First-principles data

crystal & space group & system & method & remark & result \\
\hline
Y$_{6}$NbO$_{12}$ & #148 & - & MACE-MPA-0 (machine-learned potential) & - & bulk modulus B 142 GPa \\
Sn$_{2}$InN & #160 & - & HSE06 & without LO-TO splitting & highest-frequency Γ mode without LO–TO splitting 375 cm^-1 \\
BeInAlSe$_{4}$ & #82 & - & mBJ & - & harmonic mean of the directional hole effective masses 0.599 mₑ \\
In5GaAs2Sb4 & C2 & +4.5% biaxial strain in the (001) plane & r²SCAN+rVV10 & - & elastic strain energy 31.76 meV per atom; average in-plane normal stress (+ tensile, − compressive) 3.470 GPa \\
LaAuO$_{3}$ & #40 & - & revPBE0 & - & theoretical energy gap 4.31 eV \\
ordered In$_{0.5}$Al$_{0.5}$P & #122 & (001) biaxial strain, ε = -1.5% & HISS+SOC & - & frequency of the lowest Γ-point optical mode (negative values denote imaginary frequencies) 91.30 cm^-1 \\
Li$_{2}$SiSSe$_{2}$ & #44 & - & MS0 & - & theoretical minimum direct band gap 1.057 eV \\
BeMgSe$_{2}$ & #115 & - & LDA & - & harmonic mean of the directional hole effective masses 0.438 mₑ; Voigt–Reuss–Hill shear modulus 26.59 GPa; isotropic Young's modulus in the Voigt–Reuss–Hill (VRH) scheme 70.19 GPa; elastic tensor component C$_{11}$ 110.3 GPa; elastic tensor component C$_{12}$ 26.24 GPa \\